First-principles data

Compound & Case & Functional & Er-C bond length (4 nearest C atoms) [Å] & Radial force constant kr between Er and each of its 4 nearest C neighbours [eV/Å²] \\
\hline
zinc-blende SiC & Er_Si, charge -1 & DFT (r2SCAN) & 2.19 & 13.0 \\